Calculated properties

ωB97M-V//ωB97X-D3(BJ) gives gaseous Mo(CO)3(NH3)⁺ (doublet, cation of: amminetricarbonylmolybdenum) an electronic energy of the quartet relative to the doublet of 0.33 eV.

one-shot HSE06 on r²SCAN+rVV10 orbitals and geometries gives a freestanding (010)-oriented Hf₀.₅Zr₀.₅O₂ thin film 6 cation layers thick, cut from the ferroelectric orthorhombic Pca2_1 phase (c-axis polarization, plane-by-plane Hf/Zr alternation, top and bottom each with 1 × (2 F in place of one O) per 27 Å² cell) (remark: not checked against measurements; the k-mesh can miss a band edge) an ionisation energy (mean of both faces) of 9.71 eV, an electron affinity (mean of both faces) of 3.87 eV and a theoretical band gap (counting any surface states) of 5.85 eV.

HSE06 on r²SCAN+rVV10 geometries gives an M-phase (P21/c) HfO₂ (001) film with 2 layers of metal ions and vacuum on both sides (2 O per face in a 26 Å² surface unit cell, each replaced with 2 F) (remark: this method missed its lab check; the k-mesh can miss a band edge) an ionisation energy (from the bulk band edge, mean of both faces) of 10.51 eV.

rev-vdW-DF2 predicts that *Al(CH₃)₃Cl → *Al(CH₃)₃ + *Cl over Ru(0001) (remark: this method missed its lab check; a bond is so stretched that an adsorbate may be little more than its pieces; the barrier may be far too high, as the path may not begin at the reactant's lowest pose; further bonds break past the saddle) has an activation barrier from the adsorbed reactant of 1.59 eV.

r²SCAN+rVV10//rev-vdW-DF2 predicts that the reaction H2* + Br* → HBr* + H* on Mo(110) precovered with 6.2 Br per nm² (1.12 nm² cell) (remark: not checked against measurements) has a reaction energy (each species adsorbed separately) of 1.32 eV.

B2GP-PLYP-D3(BJ)//ωB97X-D3(BJ) gives the gas-phase dissociative ionization e⁻ + SiH2(SiMe3) → SiH(SiMe3)⁺ + H + 2 e⁻ (remark: not checked against measurements) a thermochemical threshold energy at 0 K of 10.50 eV.

transition-state theory on r²SCAN+rVV10 predicts that the reaction HfCp(NMe2)3 → C11H22HfN3* + H* (by C-H scission; HfCp(NMe2)3 = (cyclopentadienyl)tris(dimethylamido)hafnium) at a full inhibitor layer of butanal (bound by butanal → C4H7O* + ½ H2; 4.0 per nm²) on bare W(110) (1.48 nm² cell, gas at 10 Pa) (remark: not checked against measurements; with estimated vibrations) has a Arrhenius activation energy of the reaction from the adsorbed state (250 °C) of 1.79 eV, a log10 of the prefactor of the reaction from the adsorbed state in s⁻¹ (250 °C) of 8.2, a log10 of the rate constant of the reaction from the adsorbed state in s⁻¹ (250 °C) of -9.1 and a log10 of the reaction probability per collision (250 °C) of -22.5.

HSE06 predicts that potassium substituting for aluminum (KAl) in zincblende aluminum arsenide (remark: may be too deep; not converged with the cell's size) has a transition level above valence band (0/-1) of 0.86 eV, a transition level below conduction band (0/-1) of 1.22 eV, a transition level above valence band (-1/-2) of 1.56 eV and a transition level below conduction band (-1/-2) of 0.53 eV.